When ScTaRh6 in Fm-3m is calculated with r2SCAN, the CIE 1976 lightness is 80, the CIELAB a* is 1, the CIE 1976 b* coordinate is -2 and the CIELAB chroma C* is 2.
When Hf5Co2Pt in I4/mcm is calculated with r2SCAN, the mean atomic volume is 18.0 Å3/atom.
We ran r2SCAN on VRh₄Ga₃ in #123 and found that its max. atomic-sphere spin moment ms is 1.80 Bohr magnetons.
When Y5Pd2Al4 in Pbam is calculated with r2SCAN, the ⟨q_Bader⟩(Y) is 1.50 e, the ⟨q_Bader⟩(Pd) is -1.91 e and the ⟨q_Bader⟩(Al) is -0.92 e.
When DyPoBr in #59 is calculated with r²SCAN+rVV10 (remark: 4f levels left out), the energy above the convex hull is 31 meV per atom, the theoretical density is 6.99 g/cc and the formation enthalpy with spin-orbit coupling is -1.586 eV/atom.
We ran r2SCAN on Sc₅Rh₆Sn in #71 and found that its ⟨q_Bader⟩(Sc) is 1.58 e, its ⟨q_Bader⟩(Rh) is -1.37 e and its ⟨q_Bader⟩(Sn) is 0.31 e.
We ran r²SCAN+rVV10 on SrIrSb₂ in #71 and found that its ħω_p (intraband, unscreened) is 3.29 eV, its minimum principal-axis bare plasma energy ħω_p,min is 2.44 eV, its lowest plasmon energy is 15.34 eV, its solar absorptivity of the opaque material is 53 %, its luminous transmittance T_lum for a 10 nm thin film is 32 % and its bandwidth of hyperbolic dispersion is 0.08 eV.
When Hf2ZrIr2CuAl3 in Amm2 is calculated with r2SCAN, the second-order elastic constant C44 is 84.8 GPa, the second-order elastic constant C55 is 115 GPa and the second-order elastic constant C66 is 111 GPa.
We ran r²SCAN+U+rVV10 on ScInVCl6 in P-31c and found that its electron DOS effective mass is 7.9 m_0, its conduction band effective density of states Nc at 300 K is 5.6e+20 cm^-3, its E(next same-spin CB) − E(lowest CB) is 0.01 eV, its effective mass of a hole (m*h) is 16 m_0, its hole DOS effective mass is 16 m_0 and its effective density of states at the valence band edge at 300 K is 1.6e+21 cm^-3.
When YVB₄ in #55 is calculated with r2SCAN, the interband contribution to ε2 at 0.5 eV is 37, the interband contribution to ε2 at 0.75 eV is 29, the interband contribution to ε2 at 1 eV is 27, the interband contribution to ε2 at 1.25 eV is 24, the interband contribution to ε2 at 1.5 eV is 19 and the interband contribution to ε2 at 2 eV is 17.
When C₈H₁₁ClCoN₃O₅P in #12 is calculated with r²SCAN+rVV10, the ⟨q_Bader⟩(Cl) is -0.69 e.
We ran HSE06 on C₁₆H₁₂O₂ in #4 and found that its theoretical bandgap is 3.36 eV.
We ran r2SCAN on ScZnGa₅ in #123 and found that its Sc 3d partial density of states at the Fermi level per eV per Sc atom is 0.38, its Zn 3d partial density of states at the Fermi level per eV per Zn atom is 0.016, its Ga 4s partial density of states at the Fermi level per eV per Ga atom is 0.082 and its Ga 4p partial density of states at the Fermi level per eV per Ga atom is 0.18.
When Fe₂CoSi in #71 is calculated with r2SCAN, the modulus of elasticity in shear is 97.8 GPa, the Young modulus is 251 GPa, the ν is 0.28, the theoretical density is 7.42 g/cc, the bulk modulus is 193 GPa and the A^U is 1.4.
When RbCuPdF₅ in #74 is calculated with r²SCAN+U, the formation energy is -2.04 eV/atom.
When Hf₃AlB₈ in #191 is calculated with r2SCAN, the real part ε1 of the complex permittivity for 633 nm light is 4.2 and the ε2 at 633 nm is 19.
We ran r2SCAN on ZrTiNi2 in R-3m and found that its ħω_p (intraband, unscreened) is 2.89 eV, its minimum principal-axis bare plasma energy ħω_p,min is 2.69 eV, its lowest plasmon energy is 15.11 eV, its solar absorptivity of the opaque material is 44 %, its luminous transmittance T_lum for a 10 nm thin film is 22 % and its bandwidth of hyperbolic dispersion is 0.00 eV.
We ran r²SCAN+rVV10 on rubidium zinc bromide (Rb₂ZnBr₄) in #14 and found that its electron DOS effective mass is 0.37 m_0, its conduction band effective density of states Nc at 300 K is 5.8e+18 cm^-3, its energy separation between the two lowest conduction bands is 0.73 eV, its effective mass of a hole (m*h) is 2.5 m_0, its hole DOS effective mass is 3.9 m_0 and its effective density of states at the valence band edge at 300 K is 1.9e+20 cm^-3.
We ran r²SCAN+rVV10 on Ba₂Au₂BiSb in #187 and found that its interband contribution to ε2 at 0.5 eV is 7.9, its interband contribution to ε2 at 0.75 eV is 10, its interband contribution to ε2 at 1 eV is 10, its interband contribution to ε2 at 1.25 eV is 8.3, its interband contribution to ε2 at 1.5 eV is 9.0 and its interband contribution to ε2 at 2 eV is 25.
When CsAgTeF₆ in #1 is calculated with r2SCAN, the hole effective mass along [011] is 5.1 m_0 and the effective mass of holes normal to the (100) plane is 30 m_0.
When Cs₂Ni₂RhS₄ in #69 is calculated with r²SCAN+rVV10, the magnitude of CQ(Ni) is 46.6 MHz, the position of the highest-frequency peak in the nickel NQR spectrum is 24.6 MHz, the rhodium electric field gradient (Vzz) is -13.7 ×10²¹ V/m², the quadrupole asymmetry parameter for rhodium is 0.28, the sulfur electric field gradient (Vzz) is 3.70 ×10²¹ V/m² and the quadrupole asymmetry parameter for sulfur is 0.84.
When Li₈Bi₂PdO₁₀ in #12 is calculated with HSE06, the theoretical bandgap is 2.57 eV.
When Rb₈At₃Br₄ in #12 is calculated with r²SCAN+rVV10, the formation energy is -1.62 eV/atom.
We ran r2SCAN on ZrMnAs in Pnma and found that its zirconium electric field gradient (Vzz) is -1.97 ×10²¹ V/m², its quadrupole asymmetry parameter for zirconium is 0.14, its magnitude of CQ(Zr) is 8.39 MHz, its position of the highest-frequency peak in the zirconium NQR spectrum is 2.51 MHz, its manganese electric field gradient (Vzz) is 1.88 ×10²¹ V/m² and its quadrupole asymmetry parameter for manganese is 0.52.